First-principles data

B20 MnSi in P2_13, -0.5% biaxial strain in the (001) plane by DFT (PBEsol) → density of states within about 0.2 eV of the Fermi energy 0.682 states/eV per atom, spin polarization ratio near the Fermi energy -36.25 %, maximum spin magnetic moment on a single atom 0.909 Bohr magnetons, E(ε) − E(0) 0.917 meV/atom, average of the two in-plane principal stresses (tension taken as positive) -2.416 GPa [observed: unstrained MnSi (cubic B20, P213): ordered moment 0.4 μB (for Mn, helimagnetic ordered state)]
NiCoIrTa in Pmmm by DFT (PBEsol) → density of states within about 0.2 eV of the Fermi energy 0.653 states/eV per atom, average Fermi velocity 2.768 10⁵ m/s, spin polarization ratio near the Fermi energy -42.02 %, maximum spin magnetic moment on a single atom 0.499 Bohr magnetons
AlB2 in P6/mmm, +0.75% biaxial strain in the (10-10) plane by DFT (PBEsol) → density of states within about 0.2 eV of the Fermi energy 0.126 states/eV per atom, E(ε) − E(0) 1.361 meV/atom, average of the two in-plane principal stresses (tension taken as positive) 3.442 GPa
PtRuO4 in Cmmm, +1.5% uniaxial strain along [010] by DFT (PBE) → density of states within about 0.2 eV of the Fermi energy 0.611 states/eV per atom
ZrAs in Fm-3m by WC → density of states within about 0.2 eV of the Fermi energy 0.492 states/eV per atom, average Fermi velocity 7.430 10⁵ m/s, Hill shear modulus 67.76 GPa, VRH Young's modulus 173.8 GPa, relative total energy (P63/mmc phase taken as zero) 60.30 meV/atom, Poisson's ratio (Voigt–Reuss–Hill average) 0.282
WTi in Cmmm by WC → density of states within about 0.2 eV of the Fermi energy 1.351 states/eV per atom, average Fermi velocity 4.153 10⁵ m/s
La2Sb in I4/mmm, +1.6% biaxial strain in the (001) plane, other dimensions held by DFT (r2SCAN) → density of states within about 0.2 eV of the Fermi energy 1.224 states/eV per atom
ZnCuS2 in P4/nmm, at 2 GPa by r2SCAN+SOC → density of states within about 0.2 eV of the Fermi energy 0.358 states/eV per atom
CaZn2N2 in P2/m, on the lattice of SrZn2N2 by DFT (PBEsol) (remark: doubtful: the average over energy may be far from the value at the Fermi level itself, and can even change the other way) → density of states within about 0.2 eV of the Fermi energy 0.169 states/eV per atom
RuCo2PtAl4 in Cmmm by DFT-LDA → density of states within about 0.2 eV of the Fermi energy 0.365 states/eV per atom
CuO in Cmce, -1.2% biaxial strain in the (001) plane by r2SCAN+rVV10 → density of states within about 0.2 eV of the Fermi energy 0.658 states/eV per atom
ReRu in P-3m1 by DFT (PBE) → density of states within about 0.2 eV of the Fermi energy 0.794 states/eV per atom, average Fermi velocity 5.470 10⁵ m/s